| Compound | Symmetry | Case | Method | Remark | CBM effective mass [m₀] |
|---|---|---|---|---|---|
| NaAgSe | Cmme | - | DFT (r2SCAN) | doubtful: it relaxed to a cell whose proportions differ from the given one's by over 8% | 0.51 |
| BaZnS₂O₈ | R3̄ | - | DFT-PBEsol | - | 0.53 |
| Ba₂TiPtO₆ | Fm3̄m | - | DFT (LDA) | doubtful | 0.38 |
| Cs₂PbCl₄Br₂ | I4/mmm | - | DFT (r2SCAN) | - | 0.44 |
| In₂Ga₂S₃Te | P3m1 | - | r2SCAN+D3(BJ) | - | 0.20 |
| half-Heusler YNiBi | F-43m | at 8 GPa | DFT-PBEsol | doubtful: the gap is so narrow that the bands may be inverted | 0.67 |
| MgCd₂SSe₂ | Cmc2₁ | - | SOGGA11 | - | 0.22 |
| BaMg₃O₄ | Pm3̄m | - | DFT (r2SCAN) | - | 0.27 |